Computed values

We ran DFT-PBEsol on interstitial H in a stack of amorphous HfO2 and amorphous SiO2 between TiN(001) electrodes with 1.7 more O per nm² (3.2 Å inside the electrode from interface 1 (with the amorphous HfO2), 8.6×10¹³ per cm²) (remark: one site in one model; not checked against measurements) and found that its E^f at E_F of the metal electrode, vs. H2 molecules is 2.09 eV.

We ran CCSD(T) with measured sublimation enthalpies and rev-vdW-DF2's formation energy of the solid on the reaction 2 Ru(C6H6)(chd)(g) + 6 SiH3Cl(g) → Ru2Si3(s) + 2 C6H6(g) + 3 SiCl2(g) + 6 C2H2(g) + 11 H2(g) (chd: 1,3-cyclohexadiene) and found that its reaction enthalpy at 298 K is 11.40 eV.

We ran ωB97M-V//ωB97X-D3(BJ) on gaseous WF2(OH) (name: difluoro(hydroxo)tungsten) (remark: not checked against measurements; a ground state's spin is unsure) and found that its vertical ionization energy is 8.52 eV, its EA_vert is 1.02 eV and its EA_ad is 1.09 eV.

We ran CCSD(T)//PBE0-D3(BJ) on the gas-phase reaction SiCl2(NH2)2 → SiCl2(NH2) + NH2 (remark: not checked against measurements) and found that its reaction enthalpy for bond cleavage at 298 K is 466.3 kJ/mol.

We ran TASK on Be2Nb3 [P4/mbm, no. 127] (remark: not checked against measurements) and found that its spin-summed Fermi surface area is 32.4 Å⁻², its v_F (Fermi-surface average) is 4.14 ×10⁵ m/s and its N(E_F) is 0.764 states/(eV atom).

We ran r2SCAN+rVV10 on a ferroelectric o-phase (Pca21) Hf0.5Zr0.5O2 (001) layer between two grounded Ti-terminated TiC (111) contacts (8 cation planes thick, ordered alloy, rock-salt TiC strained to fit the film, abrupt single-domain model, polarization counted from cubic fluorite, at the interface that the polarization points away from) (remark: not checked against measurements; the film became distorted at an interface) and found that its d_int (last cation plane of the film to first plane of the electrode) is 2.81 Å, its intralayer buckling of the electrode's 1st layer is 0.17 Å, its Q_Bader/A of the electrode's nearer half is 6.10 e/nm², its average net Bader charge of the outermost O in the film is -1.40 e and its z(outermost O) − z(outermost cations) in the film (z pointing outward) is 1.62 Å.

We ran LC-ωPBE-D3(BJ)/SMD//B3LYP-D4 on the reaction of HF with SiCl(SiH3)3 in water to give HCl and SiF(SiH3)3 (undissociated molecules at 1 mol/L in pure water, no explicit solvent) (remark: checked against only a few measurements; the continuum hydrates HF too weakly) and found that its Gibbs free energy of reaction at 25 °C is -6.6 kJ/mol.

When adsorbed HBr on clean AlN(10-10) (coverage 1.08 per nm², intact) is calculated with ωB97M-V//r2SCAN+rVV10 (remark: not checked against measurements; at best metastable, as a reacted form is lower in r2SCAN+rVV10), the electronic adsorption energy ΔE_ads, exothermic negative is -0.73 eV.

When gaseous AlMe3(NHMe2) (name: (dimethylamine)trimethylaluminium) is calculated with binary-encounter-Bethe (BEB) theory on Hartree-Fock orbitals with an ωB97M-V threshold (remark: not checked against measurements), the Maxwellian electron-impact ionization rate coefficient at T_e = 2 eV is 6.6e-16 m³/s, the Maxwellian electron-impact ionization rate coefficient at T_e = 3 eV is 4.7e-15 m³/s, the Maxwellian electron-impact ionization rate coefficient at T_e = 5 eV is 2.9e-14 m³/s and the Maxwellian electron-impact ionization rate coefficient at T_e = 10 eV is 1.5e-13 m³/s.

We ran r2SCAN-D4//ωB97X-D3(BJ) on the gas-phase dissociative ionization e⁻ + ScCl2(NHMe) → ScCl(NHMe) + Cl⁺ + 2 e⁻ (remark: not checked against measurements) and found that its thermochemical onset at 0 K is 18.48 eV.

When the reaction 3 IrCp(CO)2(g) + 5/2 SiH2Cl2(g) → Ir3Si(s) + 3 CpH(g) + 3/2 SiCl2(g) + 6 CO(g) + 2 HCl(g) is calculated with RPBE//rev-vdW-DF2 (remark: this method missed its lab check, putting depositions too far uphill), the E_elec(products) − E_elec(reactants) is 5.69 eV, the reaction free energy at 200 °C with each gas at 1 bar is 0.61 eV, the reaction free energy at 300 °C with each gas at 1 bar is -0.38 eV and the reaction free energy at 400 °C with each gas at 1 bar is -1.35 eV.

When the gas-phase dissociative electron attachment e⁻ + ZnMe(dmae) → Zn(dmae)⁻ (rearranged) + CH3 (dmae: 2-dimethylaminoethoxo) is calculated with r2SCAN-D4//ωB97X-D3(BJ) (remark: not checked against measurements), the thermochemical onset at 0 K is 1.81 eV.

We ran RPA@PBEsol//r2SCAN+rVV10 on AlMe3 adsorbed on a free monolayer of MoS2, with one top S in 16 missing (coverage 0.72 per nm², intact) (remark: not checked against measurements; counts from the monomer, though the vapour can be largely dimers) and found that its electronic adsorption energy ΔE_ads, exothermic negative is -0.48 eV.

We ran transition-state theory on r2SCAN+rVV10 on the reaction Si3H8(g) + H* → SiH3* + Si2H6(g) (exchange with a surface group; the molecule's Si atom gives one of its own H atoms to the leaving group, and takes the surface's) at a surface Ge atom next to Ge on H-covered Si(001)-2×1 (2.36 nm² cell) (remark: not checked against measurements) and found that its log10 of the rate coefficient in s⁻¹ for crossing the barrier out of the adsorbed state at 800 °C is 4.4 and its log10 of the rate coefficient in s⁻¹ for crossing the barrier out of the adsorbed state at 1000 °C is 5.8.

When Ca-Zr co-doped h-BN-like GaN (16.7% Ca, 16.7% Zr of cation sites), constrained to be planar (stress-free, one quasi-random Ga32Ca8Zr8N48 cell) is calculated with HSE06 on r2SCAN+rVV10 geometries (remark: this method missed its lab check), the calculated band gap (counting any defect levels) is 2.2 eV.

We ran ωB97M-V//ωB97X-D3(BJ) on the gas-phase unimolecular decomposition of the CH2FCF3 cation to CF3CHF + H⁺ (parent molecule: 1,1,1,2-tetrafluoroethane) (remark: not checked against measurements) and found that its dissociation energy D_0 is 5.83 eV.

We ran RPBE-D3//r2SCAN+rVV10 on hydroxylated rutile SnO2(110) with 4.7 terminal OH and 4.7 bridging OH per nm², with SiH3(NiPr2) adsorbed (coverage 0.78 per nm², intact) (remark: not checked against measurements; depends on the slab's thickness; at best metastable, as a reacted form is lower in r2SCAN+rVV10) and found that its electronic adsorption energy ΔE_ads, exothermic negative is -0.55 eV.

When the reaction Ru(CH2CHCHCH2)(PhEt)* → Ru(CH2CHCHCH)(PhEt)* + H* on Ru(10-15) (PhEt: ethylbenzene) is calculated with harmonic transition-state theory on r2SCAN+rVV10//rev-vdW-DF2 (remark: the same calculation in rev-vdW-DF2 missed its lab check on barriers), the decadic logarithm of the forward rate coefficient in s⁻¹ at 200 °C is 5.9, the decadic logarithm of the forward rate coefficient in s⁻¹ at 300 °C is 7.1, the decadic logarithm of the forward rate coefficient in s⁻¹ at 400 °C is 7.9, the log10(k_rev/s⁻¹) at 300 °C, per site at unit coverages is -9.1 and the log10 of the reaction probability per incident gas molecule at 300 °C is 0.0.

We ran hybrid DFT (HSE06) on the nitrogen–vacancy pair in diamond cubic Si [Fd-3m, no. 227] (net spin 1 μB at charge 0 and 0 μB at charge -1) (remark: the spin is unsure; such barriers missed their lab check, and real ones can be far lower) and found that its classical activation energy for electron capture at charge 0, from the CC diagram is 0.15 eV and its nonradiative electron capture barrier in the Marcus approximation, charge state 0 before capture is 0.00 eV.

When Ti on Al's site at the intrinsic stacking fault on (111) in AlSb [F-43m] (charge +1) is calculated with r2SCAN (VASP) (remark: not checked against measurements; uncertain by about 0.005 eV from the potential step across the fault), the dopant segregation energy at the site closest to the fault plane, taken from the side of the polar fault with the lower dopant energy, negative values meaning segregation is favored is -0.052 eV.

When a platinum atom occupying a silicon lattice site in 4H-SiC [P6_3mc, no. 186] (in its lowest form at each charge) is calculated with DD-r2SCAN (remark: not checked against measurements), the trace of the relaxation volume tensor for q = +1, E_F at the VBM is 6.1 Å3, the Ω_rel for q = +1 with E_F at the conduction-band minimum is 6.6 Å3, the biaxial strain coefficient of the formation energy ((001) plane, tensile strain positive) in charge state +1, Fermi energy at the valence-band maximum is -130 meV/% and the formation energy change per unit tensile strain under [100] uniaxial stress, q = +1, E_F at the valence band maximum is -52 meV/%.

We ran PBE0-D3(BJ)/SMD//B3LYP-D4 with no outer waters on the aqueous ligand substitution [WO2F2(OH)(H2O)]⁻ + HF → [WO2F3(H2O)]⁻ + H2O (remark: not checked against measurements, and ωB97M-V/SMD's mean absolute error on binding constants is 8.1 log units) and found that its log10(K_eq) at T = 25 °C is 6.3.

When a defect pair of a nitrogen atom occupying an oxygen lattice site and a nitrogen atom occupying an oxygen lattice site in ZnGaInO4 [P2/m, no. 10] (with its cations ordered, in its lowest form at each charge) is calculated with hybrid DFT (HSE06) (remark: the supercell may bias an open shell's anisotropy; not checked against measurements), the biaxial strain coefficient of the formation energy ((001) plane, tensile strain positive) in charge state +1, Fermi energy at the valence-band maximum is 106 meV/% and the formation energy change per unit tensile strain under [100] uniaxial stress, q = +1, E_F at the valence band maximum is -29 meV/%.

When H2 adsorbed on a full inhibitor layer of benzenethiol (bound by PhSH → C6H5* + S* + ½ H2; 2.0 per nm²) on bare Mo(110) surface (1.54 nm² cell) is calculated with transition-state theory on r2SCAN+rVV10 (remark: this method missed its lab check on layers' densities and losses), the log10 A (s⁻¹), molecular desorption, 250 °C is 12.7, the decadic logarithm of the molecular desorption rate constant in s⁻¹ at 150 °C is 12.9, the decadic logarithm of the molecular desorption rate constant in s⁻¹ at 250 °C is 12.9, the decadic logarithm of the molecular desorption rate constant in s⁻¹ at 350 °C is 12.8 and the decadic logarithm of the molecular desorption rate constant in s⁻¹ at 450 °C is 12.8.